DFT results

Compound & Symmetry & Method & Result \\
\hline
IrLaSi & P4/nmm & r²SCAN+rVV10 & E_f -1.00 eV per atom \\
CoMnO5B & P21/c & r²SCAN+U & E_f -1.84 eV per atom \\
Fe2P3O10Cl & Pc & DFT (r2SCAN) & average volume per atom 15.1 Å³ per atom \\
Al3SrB & Pmmm & DFT (r2SCAN) & average volume per atom 19.6 Å³ per atom \\